formula & symmetry & case & theory & remark & result \\
\hline
V$_2$O$_5$ & Pbam, orthorhombic & on the lattice of Ta2O5 & PBEsol & - & m$_e$* 0.75 m_e \\
NaAlS2 & P-3m1 & - & PBEsol & - & formation energy from the elements -1.23 eV atom⁻¹ \\
Ba$_2$Cu$_2$BiAs & P$\bar{6}$m2, hexagonal & at 0.5 GPa & r²SCAN & - & a-axis lattice constant 9.035 Å; c-axis length 9.405 Å; mass per unit volume 6.850 g/cm^3; average nearest-neighbour interatomic distance 2.832 Å; d$_{min}$(Cu–first shell) 2.426 Å; maximum first-shell bond length around copper 2.761 Å \\
ScCuF$_6$ & R$\bar{3}$m, rhombohedral & - & r²SCAN & - & lowest Γ-point phonon frequency excluding acoustic modes (imaginary reported as negative) -210.7 cm-1 \\
TiMnTe$_4$ & C2/m, monoclinic & at 6 GPa & rev-vdW-DF2 & - & volume 22.9 A^3/atom \\
Hf$_5$C$_3$P$_2$ & R$\bar{3}$m, rhombohedral & - & SOGGA & - & volume 14.2 A^3/atom \\
Ni$_2$SnSb & P$\bar{6}$m2, hexagonal & +2.25% biaxial strain in the (11-20) plane, other dimensions held & PBEsol & - & 589 nm reflectivity 53.75 %; index of refraction n for 589 nm light 2.498; optical extinction coefficient at a wavelength of 589 nm 3.061; index of refraction n for 193 nm light 1.080; optical extinction coefficient at a wavelength of 193 nm 2.128 \\
ordered Cd$_{0.75}$Zn$_{0.25}$S & C2/m, monoclinic & - & SG4 & doubtful: it includes the strain energy of another functional's geometry & formation energy from the elements -0.48 eV atom⁻¹ \\